DFT results

PET-OMAD-S (machine-learned potential) predicts that PbSbAsO6 (#149) (+2.4% biaxial strain in the (0001) plane) has a strain energy per atom of 13.47 meV per atom and an average in-plane stress (tensile positive) of 6.414 GPa.